## amorphous In-Ga-Zn oxide (In:Ga:Zn = 5:1:3), In atom (bonded to 5 O; 3.59 Å from the defect) at an O vacancy holding two H (charge +2; as one H on metal and a hydroxyl; the missing O was bonded to 3 In and 1 Zn; nearest metals In at 2.0 Å, In at 2.5 Å, In at 2.6 Å, Zn at 2.6 Å and In at 3.6 Å)
HSE06 on r2SCAN geometries results
remark: such values missed their lab check, which had only other elements; a learned potential made the glass; the sign means little, as η is near 1
quadrupole coupling C_Q of ¹¹⁵In: 196 MHz

## silicon (001)-2x1 passivated with chlorine except at the sites involved, reaction SiH3CH3(g) → SiH3* + CH3* (dissociative adsorption) at the two atoms of one dimer (bare Si and bare Si), 2.36 nm² supercell
rev-vdW-DF2//r2SCAN+rVV10 results
remark: r2SCAN+rVV10 missed its lab check on barriers; a higher saddle may lie on the way
activation barrier (from the adsorbed state): 1.23 eV
transition-state energy (relative to the separated reactants): 0.51 eV
reverse barrier: 2.87 eV

## bare (110) face of NiAl, C atom (bonded to 3 F, and to Al of the surface) of intact adsorbed CF3, adsorbed at a surface density of 1.08 × 10¹⁴ per cm²
PBEsol ΔSCF on r2SCAN+rVV10 geometries results
remark: its lab check passed, but had no case like this; at best metastable, as a reacted form is lower
core-level C 1s binding energy (from the Fermi level, calibrated to one measured line): 289.02 eV

## gaseous XeF4, name: xenon tetrafluoride
PBE0-D3(BJ)//ωB97X-D3(BJ) results
remark: not checked against measurements
vertical ionization energy: 12.86 eV
adiabatic ionization energy: 12.39 eV
vertical electron affinity: 1.53 eV
adiabatic electron affinity: 3.37 eV
anion vertical detachment energy: 4.77 eV

## methylated a-SiO₂ representing SiOCH, with surface densities of 2.8 nm⁻² for Si-CH₃ and 1.4 nm⁻² for OH, reaction C4H10O3P* + H2O → BuPO3H2 + OH* at a full inhibitor layer of butylphosphonic acid (bound by BuPO3H2 + OH* → PC4H10O3* + H2O; 0.7 per nm²), 1.45 nm² supercell, gas pressure 10 Pa
transition-state theory on optB88-vdW//r2SCAN+rVV10 results
remark: r2SCAN+rVV10 missed its lab check on layers' densities and losses; one patch of a glass that a learned potential made; the products lie above the transition state; the saddle covers only an earlier part of the step; the slab may have a lower form
Arrhenius activation energy of the reaction from the adsorbed state (250 °C): 0.65 eV
log10 of the rate constant of the reaction from the adsorbed state in s⁻¹ (250 °C): 5.6
log10 of the reaction probability per collision (250 °C): -6.3

## elementary step CH₃N* + * → CH₃* + N* on TaSi₂(101̄2) with Si termination
harmonic transition-state theory on RPBE//rev-vdW-DF2 results
remark: the surface itself rearranges
log10 of the forward rate constant in s⁻¹ (200 °C): -4.1
log10 of the forward rate constant in s⁻¹ (300 °C): -0.9
log10 of the forward rate constant in s⁻¹ (400 °C): 1.3
log10 of the backward rate constant in s⁻¹ (300 °C, per site at unit coverages): -4.1

## addition VOCl₃(g) + BH₃(g) → VH(BH₂O)Cl₃(g)
transition-state theory with Eckart tunneling on CCSD(T)//ωB97X-D3(BJ) results
remark: not checked against measurements; one step's saddle wasn't found in DFT; overstated, as the saddle lies below the reactants; may be far slower at low pressure; its basis overbinds saddles with such heavy atoms, so the barrier is probably too low
log10 of the rate constant in cm³ molecule⁻¹ s⁻¹ (100 °C, high-pressure limit): -14.5
log10 of the rate constant in cm³ molecule⁻¹ s⁻¹ (200 °C, high-pressure limit): -14.2
log10 of the rate constant in cm³ molecule⁻¹ s⁻¹ (300 °C, high-pressure limit): -14.0
log10 of the rate constant in cm³ molecule⁻¹ s⁻¹ (400 °C, high-pressure limit): -13.9

## amorphous Al₂O₃ MIM capacitor with Ru(0001) electrodes, Al atom (bonded to 3 O at 1.77 to 1.85 Å and 2 Ru at 2.52 to 2.92 Å; 2.3 Å into the amorphous Al2O3 from the electrode's outer plane) in a stack
DFT-r2SCAN results
remark: one small model of the interface; the stack has a lower, rebuilt form
Bader charge of Al (ground state): 2.39 e
gain of electrons on the atom with a core hole (in the bands within about 1 eV of the Fermi level): 0.02

## gas-phase reaction GaH2(vinyl) → GaH2 + vinyl
r2SCAN-D4//PBE0-D3(BJ) results
remark: not checked against measurements
bond dissociation enthalpy at 298 K: 329.5 kJ/mol

## pristine W(110), surface W atom (bonded to 10 W, and to C of the adsorbate; 0.1 Å above the adsorbate-free surface's top heavy atom; one of 2 alike) beside reacted CO2 (split into CO (on W) and O (on W)), adsorbed at a surface density of 0.88 × 10¹⁴ per cm²
RPBE ΔSCF on r2SCAN+rVV10 geometries results
remark: its lab check passed, but had no case like this; other products may be lower
core-level W 4f7/2 binding energy (from the Fermi level, calibrated to one measured line): 31.23 eV
core-level W 4f7/2 binding-energy shift (relative to the substrate's own line): -0.16 eV

## the gas-phase dissociation WF5(NEtMe)⁻ → WF5⁻ + NEtMe
ωB97M-V//ωB97X-D3(BJ) results
remark: not checked against measurements
dissociation energy at 0 K: 3.29 eV

## Al vacancy on Al/Ni-terminated D513 Ni2Al3(01-11), unreconstructed surface, lowest-energy termination
PBEsol + transition-state theory with r2SCAN vibrations results
remark: the same calculation in r2SCAN missed its lab check on pure metals' adatoms; its lowest form is Ni vacancy plus Ni on Al's site; a lower form of the defect may exist; this ideal face wouldn't be stable in equilibrium
log10 of the defect's own diffusion coefficient in cm²/s at 300 °C (across [100]): -15.9
log10 of the surface mass-transport diffusivity δD in cm³/s at 100 °C (across [100], stoichiometric crystal): -49.6
log10 of the surface mass-transport diffusivity δD in cm³/s at 300 °C (across [100], stoichiometric crystal): -35.2
log10 of the surface mass-transport diffusivity δD in cm³/s at 400 °C (across [100], stoichiometric crystal): -31.2

## clean TiN(100) vs. a-HfO₂ with 6.7 OH/nm², initial uptake of MoO2Cl2 with no inhibitor, precursor partial pressure 10 Pa
transition-state theory on optB88-vdW//r2SCAN+rVV10 (no better than guessing on published processes) results
remark: r2SCAN+rVV10 missed its lab check on sticking probabilities; first steps on ideal surfaces, not a film's selectivity; one patch of a glass that a learned potential made; this approach missed its lab check on selectivity; uptake on TiN(100) may be too high
log10 of the uptake rate on TiN(100) over that on HfO2 (250 °C): 0.0
log10 of the uptake rate on TiN(100) over that on HfO2 (400 °C): 0.0
log10 of the uptake rate on TiN(100) over that on HfO2 (550 °C): 0.1

## the gas-phase reaction Al(OtBu)3 + H2O → Al(OH)(OtBu)2 + tBuOH
r2SCAN-D4//PBE0-D3(BJ) results
remark: not checked against measurements
reaction enthalpy at 298 K: 3.1 kJ/mol

## amorphous In-Zn oxide (In:Zn = 2:1), O atom (neighbours Zn at 1.96 Å (which has 4 O), In at 2.08 Å (5 O), In at 2.11 Å (5 O); 2.92 Å from the defect) at an O vacancy (charge +1; the missing O was bonded to 3 In; nearest metals In at 1.5 Å, In at 1.9 Å, In at 3.4 Å, Zn at 3.5 Å and In at 3.5 Å)
HSE06 on r2SCAN geometries results
remark: not checked against measurements; a learned potential made the glass; it may ionize in a larger cell; this form is never the stable one in HSE06
isotropic ¹⁷O hyperfine coupling: -22.1 MHz
principal ¹⁷O hyperfine value (smallest in size): -15.6 MHz
principal ¹⁷O hyperfine value (middle in size): -15.8 MHz
principal ¹⁷O hyperfine value (largest in size): -34.8 MHz

## cubic Mo in Im3̄m, No. 229, interstitial Br (Brᵢ) diffusion
RPBE on rescaled r2SCAN geometries results
remark: not checked against measurements; the small cell strains the interstitial, raising its energy; the small cell strains the saddle, raising its energy
migration barrier for diffusion in three dimensions (without zero-point energy): 0.05 eV
migration barrier for diffusion in three dimensions (with zero-point energy from r2SCAN): 0.03 eV

## cyclo[C(CC)CCHCCHCH]* + * → cyclo[C(CC)CCCCHCH]* + H* over Ru(101̄1)
rev-vdW-DF2 results
remark: this method missed its lab check
activation barrier from the adsorbed reactant: 1.00 eV

## bare m-HfO₂(1̄11) surface, F atom (bonded to W, and to Hf of the surface; one of 2 alike) of intact adsorbed WF6, adsorbed at a surface density of 0.76 × 10¹⁴ per cm²
r2SCAN+rVV10 results
remark: at best metastable, as a reacted form is lower
bond length F-W: 2.14 Å
bond length F-Hf (to the surface): 2.12 Å
height above the adsorbate-free surface's top heavy atom: 0.6 Å

## CH3C(N)NH2 adsorbed on Al/Co-terminated CoAl(110)
optB88-vdW//rev-vdW-DF2 results
remark: the same calculation in rev-vdW-DF2 missed its lab check
formation energy (against CH4(g), NH3(g) and H2(g)): 0.84 eV

## dissociative attachment process e + SiCl₄ → Cl⁻ + SiCl₃ in the gas phase
ωB97M-V//ωB97X-D3(BJ) results
remark: not checked against measurements
thermochemical threshold energy at 0 K: 1.15 eV

## cubic Al in Fm3̄m, No. 225, Ti-F pair (Ti on Al's site and F off-centre on a vacant Al site), 108-site cell, d_pair = 4.34 Å, site-to-site distance 4.88 Å, 1 host neighbor in common, CN(F–Al) = 3
DFT-r2SCAN results
shortest F-Al distance: 1.92 Å
displacement of F off the lattice site: 1.54 Å

## β-Si3N4 in P63/m, Gd on Si's site
DFT-HSE06 results
remark: this charge state isn't settled
distance from the Gd atom to its nearest neighbour, N (charge +1): 2.24 Å
displacement of the Gd atom from the lattice site (charge +1): 2.17 Å
distance from the Gd atom to its nearest neighbour, N (charge 0): 2.22 Å
displacement of the Gd atom from the lattice site (charge 0): 2.17 Å
distance from the Gd atom to its nearest neighbour, N (charge -1): 2.12 Å
displacement of the Gd atom from the lattice site (charge -1): 0.18 Å

## (010) 180° DW in polar Pca21-phase ZrO₂, with the tetragonal pattern reversed and the polar layers in register, which is locally Pbca, strained across the polar axis by -3% along a and 0% along b
LDA on r2SCAN+rVV10 geometries results
remark: not checked against measurements
wall energy: -36 mJ/m²
barrier for the whole wall to move one step (with oxygen staying in its cation tetrahedron): 275.4 mJ/m²

## bare (100) face of TiN, reaction MoO2Cl2 → MoO2Cl* + Cl* at a full inhibitor layer of acetylacetone (enol) (bound by Hacac → C5H7O2* + ½ H2; 3.4 per nm²), 1.78 nm² supercell, gas pressure 10 Pa
transition-state theory on optB88-vdW//r2SCAN+rVV10 results
remark: not checked against measurements; the adsorbed precursor is ionized, so this holds only at about one per cell; the product can fall back, so it assumes a further step that takes 1 s; with estimated vibrations
log10 of the net rate per site in s⁻¹, ignoring competing reactions (250 °C): -6.8
log10 of the net rate per site in s⁻¹, ignoring competing reactions (400 °C): -8.4
log10 of the net rate per site in s⁻¹, ignoring competing reactions (550 °C): -9.4